Calculated properties

| Crystal | Space group | Case | Method | Result |
|---|---|---|---|---|
| orthorhombic KAlPaN3 | Cmcm, no. 63 | - | HSE06 hybrid DFT | theoretical electronic band gap 3.54 eV |
| lithiated spinel LiMnO2 | - | - | r2SCAN+U | total magnetic moment per atom 0.00 μ_B/atom |
| monoclinic AgF3 | C2/c, no. 15 | - | r2SCAN meta-GGA | E_f -1.16 eV/atom |
| Ti2MoSi | F-43m | (221) surface | r2SCAN meta-GGA | γ_surf 2.00 J m⁻² |